Simulation summary

Task: estimate the LAK result for Co2AgAl2 [I4/mmm, #139].
Answer: near-Fermi-level density of states (DOS, window half-width ≈ 0.2 eV) 0.525 states/eV per atom, DOS spin polarization near EF -49.87 % and maximum local spin moment 1.639 μB

Task: estimate the WC result for Ga2NP [P3m1, #156] (+3% isotropic strain within the (0001) plane).
Answer: calculated band gap 0.00 eV

Q: What does r2SCAN+SOC give for Cd6Zn2S3Se5 [R3m] (remark: doubtful)?
A: The near-Fermi-level density of states (DOS, window half-width ≈ 0.4 eV) is 0.088 states/eV per atom.

Task: estimate the DFT-LDA result for CaCO3 (calcium carbonate) [Pnma, #62].
Answer: calculated band gap 4.67 eV